Q: What does r2SCAN+rVV10 give for a Pca2_1 HfO2 (011) slab in vacuum (5 cation layers) (polar axis [001], no adsorbates) (remark: not checked against measurements)?
A: The bulk energy difference ΔE, parent phase minus monoclinic (P21/c) phase is 44.8 meV per cation and the ΔE_vac (P+ surface minus P− surface) is -1.55 eV.